Computed values

When lutetium oxide (Lu₂O₃) in R3̄c is calculated with r²SCAN, the conduction-band effective mass is 0.42 m0.
We ran r²SCAN on TiRhPtAl in I4̄m2 and found that its ω_p is 2.89 eV, its Fermi-surface rms average of v_F is 4.69 ×10⁵ m/s, its bulk resistivity × electron mean free path is 29.6 ×10⁻¹⁶ Ω m², its smallest principal plasma frequency is 2.15 eV, its highest plasma frequency ω_p in any direction is 3.96 eV and its resistivity scaling figure of merit ρλ for the best axis is 17.8 ×10⁻¹⁶ Ω m².
We ran r²SCAN on CaBi2O4 in Cm and found that its n(Bi 6s) per atom summed over filled states is 1.7, its occupied Bi 6s band centre relative to the VBM is -8.90 eV, its n(Bi 6p) per atom summed over filled states is 1.4, its occupied Bi 6p band centre relative to the VBM is -4.18 eV, its n(O 2p) per atom summed over filled states is 5.1 and its occupied O 2p band centre relative to the VBM is -3.00 eV.
We ran r²SCAN on CaCeN₂ in R3̄m and found that its energy offset between the first and second valence bands is 0.02 eV.
When Nb2NiSe4S2 in C2/m is calculated with r2SCAN+rVV10, the real dielectric function ε_1(633 nm) is 11 and the dielectric loss factor ε″ at 633 nm wavelength is 10.
We ran r²SCAN on LiPuO₂(PO₄) in P1̄ and found that its cell volume per atom is 13.2 Å³/atom.
We ran r²SCAN on GdCo3B2 in P6/mmm and found that its bare Drude plasma energy is 3.05 eV, its first (lowest) plasmon energy is 13.80 eV, its solar absorptance of an opaque sample is 45 %, its T_vis of a 10 nm film is 24 % and its interband ε_2 averaged over 800–2500 nm is 34.
We ran r2SCAN+rVV10 on C₁₆H₁₃BrN₂O₅Pd in P1̄ and found that its n(C 2p) per atom summed over filled states is 2.5, its occupied C 2p band centre relative to the VBM is -5.59 eV, its n(O 2p) per atom summed over filled states is 4.1, its occupied O 2p band centre relative to the VBM is -5.45 eV, its n(Br 4p) per atom summed over filled states is 5.6 and its occupied Br 4p band centre relative to the VBM is -0.96 eV.
We ran r²SCAN on Y₂Pt₄CuSi₃ in P4̄m2 and found that its distance between the nearest platinum and silicon atoms is 2.32 Å, its distance between the nearest platinum and copper atoms is 2.46 Å and its distance between the nearest yttrium and platinum atoms is 3.14 Å.
We ran r²SCAN on La₃Cu₄Zn₄ in Immm and found that its lightness in the CIE L*a*b* color space is 83, its colour parameter a* is 1, its b* is 6 and its C*_ab is 6.
We ran r²SCAN on Rh₂HfIn in P4/mmm and found that its bare Drude plasma energy is 4.35 eV, its smallest eigenvalue of the unscreened plasma frequency tensor is 1.72 eV, its first (lowest) plasmon energy is 12.86 eV, its solar absorptance of an opaque sample is 49 %, its T_vis of a 10 nm film is 27 % and its width of the hyperbolic region is 0.29 eV.
We ran r²SCAN on ordered CoSb₀.₅As₀.₅ in Pmma and found that its cell volume per atom is 15.3 Å³/atom.
We ran r2SCAN+rVV10 on SrCaRhZn in R3m and found that its reflectivity at 450 nm is 48 %, its reflectivity at 550 nm is 52 %, its reflectivity at 633 nm is 50 % and its reflectivity at 650 nm is 51 %.
We ran r2SCAN with spin–orbit coupling on Ti₂FeCoSb₂ in P4̄m2 and found that its magnetocrystalline anisotropy coefficient is 0.12 MJ/m³ and its MCA energy is 0.075 meV per magnetic atom.
When Ca₂IrGe₂ in C2/m is calculated with r²SCAN, the interband imaginary permittivity ε″ at 3 eV is 11 and the interband imaginary permittivity ε″ at 5 eV is 6.9.
We ran r²SCAN on Ta2Nb3Mo2 in R-3m and found that its reflectivity at 450 nm is 56 %, its reflectivity at 550 nm is 57 %, its reflectivity at 633 nm is 59 % and its reflectivity at 650 nm is 60 %.